Computed values

Crystal  Space group  Case  Method  Calculated band gap [eV]
TiVPd<sub>8</sub>  No. 83  -  HSE06 hybrid DFT  0.00
AgPN<sub>2</sub>  No. 122  at 4 GPa  HSE06 hybrid DFT  3.49
MgCd2ZnSe4  Pm  at 2 GPa  TASK  2.75
CrAuSe<sub>4</sub>  No. 10  -  HSE06 hybrid DFT  0.60
ScZrP<sub>2</sub>  No. 141  -  GGA-PBEsol  0.00
BSi2As  I-42d  +1.5% biaxial strain in the (001) plane, other dimensions held  evGW0@r2SCAN  0.68
MgSc2Pd3  P4/mmm  +2.4% uniaxial strain along [110]  HSE06 hybrid DFT  0.00
LaAl<sub>2</sub>LuO<sub>6</sub>  No. 156  -  HSE06 hybrid DFT  3.99